Within r2SCAN + SOC, triclinic C12H32Cl2MgN4O6 in P-1 is found to have a spin-splitting energy ΔE (VB) of 0.00 meV, a valence-band linear Rashba/Dresselhaus spin-splitting coefficient of 0.00 eV Å, an energy separation of the spin-split conduction bands of 0.00 meV and a conduction-band spin-splitting coefficient α of 0.00 eV Å.
Within r²SCAN, orthorhombic Sc6C2O in Pnnm is found to have an average volume of scandium atoms by Bader partitioning of 14.9 Å³, an average volume of carbon atoms by Bader partitioning of 20.4 Å³ and an average volume of oxygen atoms by Bader partitioning of 13.2 Å³.
rhombohedral CaLi2P2O7 in R32 was studied in r²SCAN, where its calculated bandgap equals 5.75 eV.
Within r²SCAN, tetragonal Fe4Hf4Si7 in I4/mmm is found to have a Si–Si nearest-neighbor distance of 2.36 Å, a nearest-neighbour Fe–Si distance of 2.37 Å and a nearest-neighbour Hf–Si distance of 2.73 Å.
Within r²SCAN, orthorhombic PdNi3V2 in Pmm2 is found to have a V 3d PDOS per atom integrated over occupied states of 3.9, a vanadium 3d band centre (filled states only, Fermi level at zero) of -2.14 eV, a Ni 3d PDOS per atom integrated over occupied states of 8.8, a nickel 3d band centre (filled states only, Fermi level at zero) of -2.15 eV, a Pd 4d PDOS per atom integrated over occupied states of 9.2 and a palladium 4d band centre (filled states only, Fermi level at zero) of -3.96 eV.
rhombohedral CrGeS3 in R-3 was studied in r2SCAN+rVV10, where its Néel temperature TN equals 24 K, its magnetic transition temperature from mean-field theory (MFT) equals 39 K, its Curie–Weiss temperature equals -27 K, its magnon bandwidth equals 6.9 meV and its spin-wave velocity vsw (maximum) equals 2.3 km/s.
orthorhombic Al3Zn8La3 in Immm was studied in r²SCAN, where its elastic constant C44 equals 49.4 GPa, its elastic constant C55 equals 38.4 GPa and its elastic constant C66 equals 56.7 GPa.
Ca2Pd2Al in C2/c was studied in r²SCAN, where its elastic constant C44 equals 26.7 GPa, its elastic constant C55 equals 35.1 GPa, its elastic constant C66 equals 36.7 GPa, its elastic constant C15 equals -9.4 GPa, its elastic constant C25 equals 3.4 GPa and its elastic constant C35 equals -8.3 GPa.
tetragonal MnCo2S4 in P4122 was studied in r²SCAN, where its Vzz(Mn) equals -0.52 ×10²¹ V/m², its manganese electric field gradient (EFG) asymmetry parameter equals 0.64, its Mn quadrupolar coupling constant CQ (absolute value) equals 4.11 MHz and its highest nuclear quadrupole resonance frequency of manganese equals 1.16 MHz.
Within r²SCAN, orthorhombic Rh2TaScSb2 in Pmn21 is found to have a Sc 3d PDOS per atom integrated over occupied states of 1.8, a Sc 3d-band center vs. VBM (occupied states) of -2.07 eV, a Ta 5d PDOS per atom integrated over occupied states of 3.8, a Ta 5d-band center vs. VBM (occupied states) of -2.75 eV, a Rh 4d PDOS per atom integrated over occupied states of 8.4 and a Rh 4d-band center vs. VBM (occupied states) of -3.18 eV.
Cs2HfTe3 in Cmcm was studied in r2SCAN+rVV10, where its mh* (∥ c) equals 0.13 m_e, its m*h,b equals 4.6 m_e and its hole effective mass along [100] equals 39 m_e.
Within r²SCAN, CaAg3Zn in I4mm is found to have a K0 of 65 GPa.